DFT results

| compound | symmetry | case | method | remark | surface energy σ [J m-2] |
|---|---|---|---|---|---|
| (21-31)-oriented La$_{2}$Pd$_{12}$P$_{7}$ surface | P-6 | - | r²SCAN+rVV10 | - | 1.3 |
| Ta3GaGe5 | C2 | (131) surface | r²SCAN | - | 1.7 |
| (100)-oriented PrOs$_{2}$ surface | Ama2 | - | r²SCAN+rVV10 | - | 1.9 |
| (010)-oriented CsCdAl$_{2}$As$_{3}$ surface | Ama2 | - | r²SCAN | - | 0.4 |
| RaCu2ThS4 | C2/m | (001) surface | r²SCAN | - | 0.4 |
| Mg3Pt5Ge | P4/nmm | (001) surface | r²SCAN | - | 1.2 |
| (100)-oriented La$_{2}$Au$_{2}$Ti$_{3}$O$_{10}$ surface | Cmce | - | r²SCAN | - | 0.9 |
| Nb2N3 | P-4m2 | (100) surface | r²SCAN | - | 1.7 |
| Ni2TaSi | P63/mmc | (11-20) surface, no spin | GGA-PBEsol | - | 2.7 |
| (001)-oriented ordered Sr$_{0.5}$Ca$_{0.5}$HfO$_{3}$ surface | Pmc2$_{1}$ | - | r²SCAN+rVV10 | - | 1.7 |
| (1-10)-oriented Zr$_{16}$AsO$_{31}$ surface | P1 | - | r²SCAN | - | 1.0 |
| Ga5Al3GeO14 | R3 | (11-23) surface | r²SCAN | may be polar | 1.4 |
| (111)-oriented WAlGe surface | Fdd2 | - | r²SCAN | - | 1.9 |
| LiSr2TaO5 | Imma | (110) surface | r²SCAN | - | 1.0 |
| (015)-oriented Ta$_{3}$Ni$_{4}$Be$_{2}$Si$_{2}$ surface | Immm | NM calculation | r²SCAN | - | 2.6 |
| (0001)-oriented As$_{2}$Te$_{2}$Se surface | R-3m | - | r²SCAN+rVV10 | - | 0.2 |